Simulation summary

1. amorphous Al2O3 with 7.2 F per nm², MoO2Cl2 adsorbed on a full inhibitor layer of aniline (bound by aniline → aniline*; 0.9 per nm²), 1.11 nm² cell: transition-state theory on rev-vdW-DF2//r²SCAN+rVV10 (remark: not checked against measurements; one patch of a glass that a learned potential made; the slab has a lower form; with estimated vibrations) activation energy for molecular desorption from the Arrhenius equation at 400 °C 0.68 eV, log10 of the first-order rate constant for molecular desorption in s⁻¹ at 250 °C 10.6, log10 of the first-order rate constant for molecular desorption in s⁻¹ at 400 °C 12.1, log10 of the first-order rate constant for molecular desorption in s⁻¹ at 550 °C 13.0
2. nickel monoaluminide in No. 221, unsupported 1.73-nm-thick nanosheet with (111) faces, made, 21-atomic-layer slab, Al termination on both surfaces, 300 K, current ∥ [1-21]: r²SCAN (remark: not checked against measurements) G_ball/W (ΔE_F = -0.2 eV) 16.4 G₀/nm, G_ball/W (ΔE_F = -0.1 eV) 16.1 G₀/nm, G_ball/W (ΔE_F = +0.1 eV) 16.1 G₀/nm, G_ball/W (ΔE_F = +0.2 eV) 15.0 G₀/nm
3. Ge-Si bond breaking by OH⁻(aq) in SiGe modeled as a GeH2(OH)-SiH3 cluster, associative attack at 1 molar etchant, with 3 more water molecules included explicitly: PBE0-D3(BJ)/SMD//B3LYP-D4 (remark: this method missed its lab check; the change with temperature is unreliable; ωB97M-V's barriers for Ge and SiGe are far above those from measured etch rates) log10(k_Eyring/s⁻¹) per bond at 80 °C with 1 mol/L etchant -1.8
4. hydroxylated monoclinic HfO2(-111), with 2.3 terminal OH and 2.3 bridging OH per nm², band of the bend of OH bonded to Hf (one mode per cell) at the reacting site before the step O-H* + SiMe3(NMe2) → O-SiMe3* + HNMe2, 1.3 nm² cell: r²SCAN+rVV10 participation of the named motion in the band 78 %
5. amorphous indium zinc oxide with an atomic In:Zn ratio of 1:2, O atom (neighbours In at 2.11 Å (which has 5 O), In at 2.14 Å (6 O), In at 2.14 Å (6 O), In at 2.27 Å (5 O)), melt-quench model no. 2, without defects: r²SCAN (remark: not checked against measurements; a learned potential made the glass) initial-state O 1s core-level binding energy shift relative to the O average in the defect-free film 0.14 eV
6. diamond cubic Si in Fd-3m, W on Si's site, neutral, 2 unpaired electrons: PBEsol (remark: from a small supercell, whose images affect the defect strongly) d_W–Si (4 nearest Si) 2.42 Å, force constant k of the W–Si stretch (4 nearest Si atoms) 10.6 eV/Å²
7. amorphous Ta2O5 with 4.7 OH per nm², reaction O-H* + HfCl4 → O-HfCl3* + HCl at a full inhibitor layer of bis(dimethylamino)dimethylsilane (bound by SiMe2(NMe2)2 + H* → SiC4H12N* + C2H7N; 3.1 per nm²), 1.27 nm² cell: r²SCAN+rVV10 (remark: not checked against measurements; an unconfirmed saddle; one patch of a glass that a learned potential made; the slab has a lower form) apparent activation energy relative to the separated reactants 0.79 eV, E_TS − E_IS, with the adsorbed state as initial state (IS) 1.22 eV, ΔE‡ shift of the TS level by the inhibitor (inhibited − uninhibited, best site on each) 2.17 eV
8. amorphous In-Ga-Zn oxide (In:Ga:Zn = 5:1:3), Zn atom (bonded to 4 O; 2.57 Å from the defect) at interstitial H (charge -1; as a hydroxyl; nearest metals Zn at 2.5 Å, Zn at 2.6 Å, Zn at 2.6 Å, In at 2.9 Å and In at 2.9 Å): LAK on r²SCAN geometries (remark: such values missed their lab check; a learned potential made the glass; metals trap two of the electrons, and in HSE06 such forms are almost never as stable as charge +1; includes a lasting rearrangement of the glass) C_Q(⁶⁷Zn) -19.0 MHz
9. NH2/NH-terminated amorphous Si3N4 (4.3 NH2/nm², 4.3 NH/nm²), Mo(CO)6 adsorbed on a full inhibitor layer of CF3COOH (bound by CF3COOH + NH2* → C2O2F3* + NH3; 3.4 per nm²), less one molecule per cell,, surface cell area 1.16 nm²: transition-state theory on r²SCAN+rVV10 (remark: not checked against measurements; one patch of a glass that a learned potential made; the slab has a lower form; with estimated vibrations) activation energy for molecular desorption from the Arrhenius equation at 250 °C 0.58 eV, log10 of the pre-exponential for desorption of the adsorbed molecule without reaction, in s⁻¹, at 250 °C 16.4, log10 of the first-order rate constant for molecular desorption in s⁻¹ at 150 °C 9.5, log10 of the first-order rate constant for molecular desorption in s⁻¹ at 250 °C 10.9, log10 of the first-order rate constant for molecular desorption in s⁻¹ at 350 °C 11.7
10. gas-phase H-loss channel [SiH(NH2)]⁺ → [Si(NH2)]⁺ + H: ωB97M-V//ωB97X-D3(BJ) (remark: not checked against measurements) D(0 K) 1.39 eV
11. bixbyite indium oxide, Fe_In center, 6-fold O-coordinated In site, mean distance 2.18 Å, total magnetic moment 3 μB for q = +2 and 4 μB for q = +1, metastable configuration for q = +1: DD-r²SCAN (remark: the host also self-traps holes; such values missed their lab check) vertical valence-band-to-defect transition energy, initial charge +2 1.68 eV
12. short-circuited W(110)/Hf0.5Zr0.5O2(001)/W(110) capacitor with a polar Pca2_1 film, 8 cation layers thick, ordered alloy, bcc W strained to match the film, abrupt interfaces, single domain, polarization relative to cubic fluorite, 1/2 extra H per outermost cation at the top interface, P pointing away from that interface: r²SCAN+rVV10 (remark: not checked against measurements) fraction of the bulk out-of-plane polarization retained at the center of the film 104 %
13. Gd,Sc-codoped polar orthorhombic (Pca2_1) HfO2 with Gd on 3.12% and Sc on 3.12% of the cation sites and compensating vacancies on 1.56% of the O sites, all stresses relaxed to zero, one SQS model Hf30GdScO63, homogeneous (not domain-wall) switching with polar and spacer layers swapped: PBEsol (remark: the same calculation in r2SCAN+rVV10 missed its lab check; another path to the same state is lower; real films switch at far lower fields) forward intrinsic coercive field (maximum-slope estimate from the switching path) 17.1 MV/cm, E_c,int from the path's maximum slope, backward direction 13.7 MV/cm
14. lutetium nickel phosphide (LuNi4P2) in No. 136, DFT-r2SCAN optimised crystal structure: LAK ρ₀λ product along a (constant mean free path approximation) 19.0 ×10⁻¹⁶ Ω m², ρ₀λ product along c (constant mean free path approximation) 13.2 ×10⁻¹⁶ Ω m², ρ_0λ from the directionally averaged conductivity in the constant-mean-free-path approximation 16.6 ×10⁻¹⁶ Ω m²
15. amorphous SiO2 with 4.1 OH per nm², reaction Mo(PhEt)2 → Mo(PhEt)* + PhEt (Mo(PhEt)2 = bis(ethylbenzene)molybdenum), 1.45 nm² cell: ωB97M-V//r²SCAN+rVV10 (remark: not checked against measurements; one patch of a glass that a learned potential made; the slab has a lower form) reaction energy from the separated reactants to the separated products 1.57 eV
16. Mo_Ru defect 4.6 Å below the Ru(10-10) surface: r²SCAN+rVV10 on rescaled rev-vdW-DF2 geometries (remark: the same calculation in rev-vdW-DF2 missed its lab check on pure metals) reaction energy ΔE for host + Mo(s) → Mo-substituted host + Ru(s) -0.24 eV